Calculated properties

At the r2SCAN+rVV10 level, SbAsTe3 (Pnma) shows a nearest neighbours (As–Te) of 2.64 Å and a nearest neighbours (Sb–Te) of 2.91 Å.
At the DFT-r2SCAN level, SrPtAu11 (C2/m) shows a nearest neighbours (Au–Au) of 2.73 Å, a nearest neighbours (Pt–Au) of 2.78 Å and a nearest neighbours (Sr–Au) of 3.26 Å.
At the DFT-r2SCAN level, Ba6RhPdAu2 (R3) shows a nearest neighbours (Ba–Rh) of 3.06 Å, a nearest neighbours (Ba–Pd) of 3.23 Å and a nearest neighbours (Ba–Au) of 3.29 Å.
According to DFT-r2SCAN, NbRuSn (P-62m) has a nearest neighbours (Ru–Sn) of 2.71 Å and a nearest neighbours (Nb–Ru) of 2.84 Å.
According to DFT-r2SCAN, Hf3Ti2Al3 (P6_3/mcm) has a nearest neighbours (Ti–Ti) of 2.71 Å, a nearest neighbours (Ti–Al) of 2.78 Å and a nearest neighbours (Hf–Al) of 2.81 Å.
At the DFT-r2SCAN level, CeNbO4Cl (C2/m) shows a nearest neighbours (Nb–O) of 1.82 Å, a nearest neighbours (Ce–O) of 2.21 Å and a nearest neighbours (Ce–Cl) of 2.84 Å.
At the DFT-r2SCAN level, Mg2MnIr5B2 (P4/mbm) shows a nearest neighbours (Ir–B) of 2.15 Å, a nearest neighbours (Mn–Ir) of 2.59 Å and a nearest neighbours (Mg–B) of 2.64 Å.
At the r2SCAN+rVV10 level, La4SbTeSe2 (Imma) shows a nearest neighbours (La–Se) of 3.05 Å, a nearest neighbours (La–Sb) of 3.20 Å and a nearest neighbours (La–Te) of 3.25 Å.